Simulation summary

DD-r2SCAN + one-dimensional multiphonon theory with HSE06 coupling predicts that interstitial B in monoclinic HfO2 (space group P21/c) (net spin 1 μB at charge -2 and 0 μB at charge -3, in a metastable form at charge -3) (remark: one charge is never the lowest (negative U); such values missed their lab check badly, and real capture can be far faster) has a direct multiphonon electron capture cross-section at 300 K, charge state -2 of 6.4e-19 cm². r2SCAN+rVV10 predicts that SiHMe3 adsorbed on AlN(0001), with NH2 on three in four of the top Al atoms and NH3 on the rest (1.00 intact molecules per nm²) (remark: the slab has an unscreened polarization field) has a d_min(H_ads···H_surf), nonbonded of 2.33 Å. rev-vdW-DF2 predicts that the decomposition of surface-bound CH₃NH to surface-bound CH₃N and hydrogen adatom on Cu(111) (remark: not checked against measurements) has a reaction energy with each species adsorbed separately of 0.31 eV. PBEsol (partly with r2SCAN force constants) + T-matrix and Boltzmann transport predicts that the H interstitial in cubic boron monoarsenide (defects of charge -1 at 1 × 10²⁰ cm⁻³, no scattering by free electrons or holes) (remark: the same calculation in r2SCAN missed its lab check on dopants that give free carriers; from a small supercell, whose images affect the defect strongly) has a phonon thermal conductivity at 300 K including only the defect's force-constant perturbation and not its mass of 194 W/m·K. rev-vdW-DF2 gives Ir6 cluster adsorbed on monolayer WS₂ (most favorable adsorption geometry found, cluster unreacted with the surface) (remark: the same calculation in r2SCAN+rVV10 missed its lab check; rests on an intact structure that is metastable against reacting with the surface) a fragmentation energy into adsorbed clusters of 4 and 2 atoms of 4.69 eV. HSE06 on r2SCAN+rVV10 geometries predicts that La-doped wurtzite Al₀.₆₇Sc₀.₃₃N with La on 12.5% of cation sites (stress-free, one Al₂₆Sc₁₆La₆N₄₈ SQS, most favourable unconstrained ferroelectric reversal path identified in a cell of 48 f.u.) has a calculated bandgap energy (at the transition state) of 3.44 eV. hybrid DFT (HSE06) gives a V_O centre in the near-interface region of the Al₂O₃/4H-SiC(0001) system (interface 2 between 4H-SiC (C face, (0001̄)) and amorphous Al₂O₃, 3.1 Å into the Al₂O₃, 3 Al nearest neighbours) (remark: one site in one model; a nearby site is lower; a lower state of another sort isn't counted; a lower structure may be missing; this method missed its lab check) a U_eff = E(q+1) + E(q−1) − 2E(q) at q = +1 of 0.50 eV. DFT-LDA predicts that Pca2₁ HfO₂ with 12.5% In on cation sites, compensated by vacancies on 3.12% of O sites (fully relaxed, one Hf₂₈In₄O₆₂ SQS, uniform shift-across (SA) switching path through Pbcm, O passing through the cation planes) (remark: the same calculation in r2SCAN+rVV10 missed its lab check; real films switch at far lower fields) has an ideal coercive field from the steepest point of the switching energy profile, forward of 17.8 MV/cm and an intrinsic coercive field from max. dE/dP along the path, backward switching of 18.0 MV/cm.